We ran PBEsol on HSE06 geometries on the model's only Al atom bonded to six O in the amorphous Al2O3 in a stack of amorphous ZrO2 on amorphous Al2O3 (remark: atoms' shifts narrowly missed their lab check; one small model of the interface; the frozen core made Al's shifts 12% off in test molecules) and found that its Al 2p binding energy shift in the initial-state approximation, relative to the average binding energy in the interior of the amorphous Al2O3 is -0.01 eV.

When the model's only Al atom bonded to seven Ti and one Hf in the electrode in a stack of monoclinic HfO2(001) between Ti3AlC(001) electrodes is calculated with PBEsol on r2SCAN geometries (remark: atoms' shifts narrowly missed their lab check; one small model of the interface; the stack's own moments are left out; the frozen core made Al's shifts 12% off in test molecules), the initial-state Al 2p CLS vs. the electrode-interior average is 0.38 eV.

When the model's only Al atom bonded to three W, two O and one Al in the amorphous Al2O3 in a stack of amorphous Al2O3 between W(110) electrodes is calculated with PBEsol on r2SCAN geometries (remark: atoms' shifts narrowly missed their lab check; one small model of the interface; the stack has a lower, rebuilt form; the shift's zero is unsure by a few tenths of an eV; the frozen core made Al's shifts 12% off in test molecules), the initial-state Al 2p binding-energy shift (relative to the mean line 3 to 5.5 Å from the metal in the amorphous Al2O3) is -0.86 eV.